Calculated properties

With rev-vdW-DF2//r2SCAN+rVV10, we obtain for Ta(NMe2)5 adsorbed on fluorinated rutile SnO2(110), with 4.7 terminal F and 4.7 bridging F per nm² (coverage 0.78 per nm², intact) (remark: not checked against measurements; its spin isn't that in which it was relaxed; the gap nearly closes, so it's sensitive to the cell and method; depends on the slab's thickness) an adsorption energy (negative if bound) of -2.34 eV.
With r2SCAN, we obtain for an O atom (bonded to 2 In and 1 Ga; 2.59 Å from the defect) at interstitial H (charge -1; as H on metal; nearest metals In at 1.8 Å, In at 2.3 Å, In at 2.7 Å, In at 3.0 Å and Ga at 3.2 Å) in amorphous 3:1:1 indium-gallium-zinc oxide (remark: not checked against measurements; a learned potential made the glass; usually not the lowest form at this charge; without the cell's charged background, about 0.2 eV higher per unit of positive charge; with the core hole its sign may differ) an O 1s binding energy shift in the initial-state approximation, relative to the O mean in the pristine film of -0.14 eV and an O 1s binding energy shift without final-state effects, relative to the same atom in the absence of the defect of -0.06 eV.
Calculations on the 20 non-hydroxyl O atoms (those within 4 Å of the defect) at an O vacancy holding two H (charge +2; as one H on metal and a hydroxyl; the missing O was bonded to 4 Zn; nearest metals Zn at 1.9 Å, Zn at 1.9 Å, Zn at 2.0 Å, Zn at 2.0 Å and Ga at 3.6 Å) in amorphous 5:1:6 indium-gallium-zinc oxide with r2SCAN (remark: not checked against measurements; a learned potential made the glass; without the cell's charged background, about 0.2 eV higher per unit of positive charge) yield a mean initial-state O 1s core-level shift (CLS) in binding energy vs. the same atoms without the defect of 0.14 eV.
Calculations on gaseous AlBr (name: aluminium monobromide) with binary-encounter-Bethe (BEB) theory on G0W0 levels//ωB97X-D3(BJ) (remark: not checked against measurements) yield a total electron impact ionisation cross-section at 70 eV of 8.04 Å², a total electron impact ionisation cross-section at 100 eV of 7.25 Å², a total electron impact ionisation cross-section at 200 eV of 5.18 Å², a total electron impact ionisation cross-section at 500 eV of 2.80 Å² and a total electron impact ionisation cross-section at 1000 eV of 1.64 Å².
With HSE06-D3(BJ)//r2SCAN+rVV10, we obtain for a neutral Pb atom on Ge's site in clean Ge(001)-(2×1) under −3.0% biaxial strain (periodic surface cell, 1.20 nm²) (remark: r2SCAN+rVV10 missed its lab check) a segregation energy to the first (top) atomic layer from the 9th (negative = energetically favored) of -1.30 eV, a layer-9-to-layer-3 segregation energy, inter-row position, negative values favour segregation of -0.27 eV, an E(layer 4, between dimer rows) − E(layer 9) of -0.19 eV and a segregation energy from the ninth to the sixth atomic layer, negative if favourable of -0.01 eV.
With harmonic transition-state theory on rev-vdW-DF2, we obtain for the elementary step SiCl₂F* → SiCl₂* + F* at the Si/Ti-terminated (0001) surface of Ti₅Si₃ (remark: this method missed its lab check on barriers; the program warned about an electronic state; the barrier may be too low, as DFT didn't follow the whole path) a log10 k_fwd (s⁻¹) at 200 °C of 5.5, a log10 k_fwd (s⁻¹) at 300 °C of 6.8, a log10 k_fwd (s⁻¹) at 400 °C of 7.8 and a log10(k_rev/s⁻¹) at 300 °C, per site at unit coverages of -3.3.
With r2SCAN+rVV10, we obtain for the band of the bend of SiH bonded to four Mo (the higher in wavenumber of 2 such; one mode per cell) at the reacting site after the step SiH2Cl* → SiH2* + Cl* (earlier: SiH2Cl2 dissociates at its bond to Cl) on bare molybdenum (110) substrate (supercell cross-section 1.1 nm²) (remark: such values missed their lab check in r2SCAN+rVV10; the product may have lower forms) a vibrational frequency in the harmonic approximation of 594 cm-1 and a vibrational wavenumber in the harmonic approximation with hydrogen exchanged for deuterium of 435 cm-1.
Calculations on a Zn atom (bonded to 4 O; 2.36 Å from the defect) (the lower in coupling of 2 such) at an O vacancy holding two H (charge +2; as one H on metal and a hydroxyl; the missing O was bonded to 3 In; nearest metals In at 2.0 Å, In at 2.1 Å, In at 2.3 Å, Zn at 3.4 Å and In at 3.6 Å) in amorphous In-Zn-O with In:Zn = 5:1 with LAK on r2SCAN geometries (remark: such values missed their lab check; a learned potential made the glass) yield a ⁶⁷Zn quadrupole coupling C_Q (eQV_zz/h) of -16.1 MHz.
With BEEF-vdW on rev-vdW-DF2 geometries, we obtain for an ordered monolayer of the thiol C6HF5S (R-SH → RS* + ½ H2, R = pentafluorophenyl) on uncoated TiN(100) substrate (remark: this kind of calculation missed its lab check) a molecular areal density of lowest energy per molecule (candidates 2.8, 3.2 and 3.74) of 2.80 molecules/nm².
With RPBE, we obtain for Ir-substituting Ag at the [001] symmetric tilt Σ5 (310) grain boundary in CsCl-type IrAl (areal solute density 1/0.85 nm⁻²) (remark: not checked against measurements) a Rice-Wang change in work of separation per solute atom, solute left in its as-cleaved position (negative if embrittling) of -0.91 eV.
Calculations on inward Si diffusion at Ir(111) (1.7 silicon atoms per square nanometre, from its most stable site on the surface to its most stable site 2.15 to 4.3 Å down) with rev-vdW-DF2 + harmonic transition-state theory (remark: not checked against measurements; the saddle leads to a state with a displaced host atom) yield a decadic logarithm of the 200 °C rate coefficient in s⁻¹ of -39.0, a decadic logarithm of the 300 °C rate coefficient in s⁻¹ of -30.1 and a decadic logarithm of the 400 °C rate coefficient in s⁻¹ of -23.8.
With r2SCAN+rVV10, we obtain for a bilayer of ZrSSe (S-Zr-Se from the bottom) on GaSe with its upper layer shifted 7/12 of the cell's long diagonal from AbbA AbC stacking (notation read upward, anions as capital letters, coherently strained to a shared lattice, AbbA-BcA at 1/3) (remark: not checked against measurements) a stacking energy relative to AbbA BcA of 18.14 meV per unit cell, an interlayer separation measured between the facing planes of atoms of 3.263 Å and a dipole potential step (upper vacuum relative to lower vacuum) of -89.4 mV.
Calculations on a Zn atom (bonded to 5 O; 2.17 Å from the defect) at an O vacancy (charge +2; the missing O was bonded to 2 Ga and 1 Zn; nearest metals Ga at 2.0 Å, Zn at 2.2 Å, Ga at 2.2 Å, Ga at 2.9 Å and Ga at 2.9 Å) in amorphous 1:3:2 indium-gallium-zinc oxide with HSE06 on r2SCAN geometries (remark: such values missed their lab check; a learned potential made the glass) yield a ⁶⁷Zn quadrupole coupling C_Q (eQV_zz/h) of -19.5 MHz.
With r2SCAN, we obtain for an ordered alloy with Al substituting for 1 of 16 Ge atoms in Ge [Fd3̄m] (neutral Ge₁₅Al supercell, space group F4̄3m, (111)[112̄] shear, all other stress components relaxed) a Cauchy shear stress at 21% shear strain of 5.67 GPa, a Cauchy shear stress at 24.5% shear strain of 5.99 GPa, a Cauchy shear stress at 28% shear strain of 6.09 GPa, a Cauchy shear stress at 31.5% shear strain of 6.09 GPa and a Cauchy shear stress at 35% shear strain of 5.96 GPa.
With optB88-vdW//rev-vdW-DF2, we obtain for adsorbed Al(CH₃)F₂ on Pt(111) (remark: the same calculation in rev-vdW-DF2 missed its lab check; a bond is so stretched that an adsorbate may be little more than its pieces) an adsorption energy E_ads (negative = bound) of -1.78 eV and a formation energy w.r.t. Al(s) + CH₄(g) + HF(g) + H₂(g) of -4.12 eV.
Calculations on the reaction of PtCl₂(CO)₂ with CH₃CH₂OH to form Pt(CH₃CH₂O)Cl(CO)₂ and HCl in the gas phase with PW6B95-D3(BJ)//ωB97X-D3(BJ) (remark: the same calculation in ωB97M-V missed its lab check on activation energies) yield a ΔH‡(298 K) relative to separated reactants on the singlet surface of 91.0 kJ mol⁻¹.
Calculations on the point defect Sb_Hf in HfSiO₄ [I4₁/amd] (charge -2, spin 1/2, about D2d symmetry, nucleus: O with 1 Si at 1.61 Å and 1 Hf at 2.03 Å, 2.64 Å from the atom with the most spin, mean of 4 alike) with r2SCAN on HSE06 geometries (remark: this charge is never the stable one; in a test radical the isotropic part was over 25% off the all-electron value) yield a ¹⁷O A_iso of -95.8 MHz and a ¹⁷O dipolar hyperfine coupling T (A∥ = a_iso + 2T) of -8.53 MHz.
With LAK with a full core hole on r2SCAN geometries, we obtain for an O atom (of a hydroxyl; neighbours In at 2.13 Å (which has 6 O), In at 2.29 Å (6 O), In at 2.31 Å (5 O); H at 0.989 Å; 0.99 Å from the defect) at interstitial H (charge +1; as a hydroxyl; nearest metals In at 2.3 Å, In at 2.6 Å, In at 2.7 Å, In at 2.7 Å and Ga at 3.0 Å) in amorphous In-Ga-O with In:Ga = 2:1 (convolved with a 1 eV broadening function, energies calibrated on the observed peak of ZnO) (remark: not checked against measurements; a learned potential made the glass) a cross section at the 1st of 3 maxima in the O K-edge NEXAFS spectrum of 0.97 Mb, a X-ray absorption cross-section σ at the 2nd of 3 O K-edge peaks of 0.95 Mb and an O K-edge XANES intensity at the top of peak 3 of 3 (as a cross section) of 0.46 Mb.
Calculations on one N2 molecule in amorphous GeSe₂ network (at one cell's bottleneck, in a ring of 10 Ge and 10 Se atoms, centred 2.47 Å from the nearest atom of the undisturbed glass, closest contact N to Se 2.96 Å) with r2SCAN+rVV10 (remark: not checked against measurements; a learned potential made the glass; the top is approximate, as no saddle converged) yield a permeation barrier (highest point on the lowest-barrier path through the glass, relative to the free gas) of 0.45 eV, a diffusion barrier (highest point on the lowest-barrier path through the glass, relative to the lowest-energy site) of 0.65 eV and a ZPVE contribution to the permeation energy barrier of 0.03 eV.
Calculations on the point defect Oᵢ in NiSi₂ [Fm3̄m] (energetically preferred site, O with 2 Si and 1 Ni neighbors, referenced to O₂ gas) with r2SCAN (remark: not checked against measurements) yield a heat of solution without zero-point correction of -1.01 eV and a heat of solution with zero-point correction of -0.96 eV.
With r2SCAN, we obtain for an O atom (bonded to 3 In; 3.64 Å from the defect) at interstitial H (charge -1; as H on metal; nearest metals Zn at 1.9 Å, Ga at 2.0 Å, In at 2.1 Å, In at 3.1 Å and In at 3.1 Å) in amorphous 10:1:1 indium-gallium-zinc oxide (remark: such values missed their lab check; a learned potential made the glass; usually not the lowest form at this charge) a ¹⁷O quadrupolar coupling constant C_Q of 3.83 MHz and an EFG asymmetry parameter η of 0.80.
With RPBE//rev-vdW-DF2, we obtain for OH adsorbed on the Rh(211) surface with 1.7 preadsorbed Cp ligands per nm² (cell cross-section 1.78 nm^2) (remark: the same calculation in rev-vdW-DF2 missed its lab check on clean surfaces; the search may have missed a lower arrangement of the layer) a ΔE_form (ref. H₂O(g) and H₂(g)) of -0.15 eV.
Calculations on a single Ag atom adsorbed on clean ZrN(100) with rev-vdW-DF2 (remark: the same calculation in r2SCAN+rVV10 missed its lab check on metal adatoms; the program warned about an electronic state) yield an adatom adsorption energy E_ads (gas-phase atom as zero, negative if bound) of -1.971 eV.
With HSE06 on r2SCAN geometries, we obtain for an O atom (neighbours Ga at 1.85 Å (which has 3 O), Zn at 2.00 Å (4 O), Zn at 2.03 Å (4 O), In at 2.34 Å (6 O); 2.34 Å from the defect) at an O vacancy with one H 3.3 Å away (charge 0; as H on metal; the missing O was bonded to 1 Ga and 3 Zn; the metals nearest to the vacant site are Ga at 1.7 Å, In at 1.9 Å, Zn at 2.2 Å, Ga at 3.3 Å and In at 3.8 Å) in amorphous 3:2:1 indium-gallium-zinc oxide (remark: not checked against measurements; a learned potential made the glass; this form is never the stable one in HSE06) a ¹⁷O isotropic hyperfine coupling constant of -48.5 MHz, a ¹⁷O hyperfine tensor eigenvalue closest to zero of -32.1 MHz, a ¹⁷O HFC tensor principal value of intermediate magnitude of -32.2 MHz and an oxygen-17 principal hyperfine parameter A of largest magnitude of -81.3 MHz.
With ωB97X-D3(BJ), we obtain for the transition state of the gas-phase protolysis SiH(N(CH3)2)(OH)2 + H2O → Si(N(CH3)2)(OH)3 + H2 (singlet reaction channel) an abs(ν_imag) of 1126 cm-1, a Si–H bond length (additional bond between the reactants) of 1.91 Å, a Si-H MBO (additional reactant–reactant bond) of 0.15 and a net Hirshfeld charge on the first reactant moiety of -0.12 e.
Calculations on the point defect Sb_Zn in MgZn₃Se₄ [P4̄3m] (alloy with ordered site occupancies) with HSE06 yield a lowest stable defect charge state of -1 e.
With r2SCAN+rVV10, we obtain for polar orthorhombic (Pca21) HfO2 with Ce on 12.5% of the cation sites ((001) film at -2% biaxial strain, one quasi-random Hf28Ce4O64 cell, single domain, axis 1 the long one and 3 along the polarization as counted from fluorite) (remark: not checked against measurements) an effective piezoelectric coefficient d33,f of a clamped film along the film normal of -2.19 pm/V.
With PBEsol ΔSCF on r2SCAN+rVV10 geometries, we obtain for a Ga atom (in CH2Ga; bonded to C, and to 3 O of the surface) of the adsorbed product of the step O-GaMe2* → O-Ga(CH2)* + CH4 (earlier: GaMe3 binds at O-H and loses Me as CH4) on hydroxylated β-Ga₂O₃(010) (5.8 terminal OH/nm², 5.8 bridging OH/nm²) (coverage 0.73 × 10¹⁴ cm⁻²) (remark: its lab check passed, but had no case like this; the product may have lower forms) a Ga 2p3/2 chemical shift referenced to the substrate's own Ga 2p3/2 line of 0.42 eV.
With HISS, we obtain for V_O near the a-ZrO₂/a-Al₂O₃ interface (a-ZrO₂ side, 3.2 Å from interface 1, site with 3 Zr nearest neighbors) (remark: one site in one model; a metastable level in HSE06; the glass itself may hold the carrier; a lower structure may be missing; the same calculation in HSE06 missed its lab check) a thermodynamic charge-state transition energy (+2/+1) measured from the valence band top of amorphous ZrO₂ of 5.08 eV.
Calculations on an ordered monolayer of C6H6O (R-OH → RO* + ½ H2, R = phenyl) on adsorbate-free Ni(111) surface (packing density 3.21 molecules/nm², 1 per supercell) with BEEF-vdW on rev-vdW-DF2 geometries (remark: not checked against measurements) yield a monolayer formation energy per molecule from the uncoated substrate and the vapor (negative values favorable) of 0.03 eV and a φ (uncoated substrate) of 5.28 eV.
Calculations on the point defect W_Zr in monoclinic ZrO₂ [P2₁/c] (charge -1, spin 3/2, about C1 symmetry, nucleus: O with 3 Zr at 2.09 to 2.16 Å, 2.76 Å from the atom with the most spin) with HSE06 yield a ¹⁷O A-tensor eigenvalue of smallest magnitude of -11.8 MHz, an oxygen-17 hyperfine interaction tensor eigenvalue with the middle absolute value of -12.1 MHz, an oxygen-17 hyperfine interaction tensor eigenvalue farthest from zero of -16.7 MHz and a core-polarization contribution to the ¹⁷O isotropic hyperfine coupling constant of 1.12 MHz.
With r2SCAN+rVV10, we obtain for the removal of one surface atom as H2O(g) on pristine rutile GeO₂(110) after adsorption of 2.8 HCl/nm² (1.07 nm^2 surface supercell) (remark: not checked against measurements; an upper bound; sensitive to the slab's thickness) an energy required for removal at the least strongly held site found, any ligands being taken from the surface of 3.52 eV.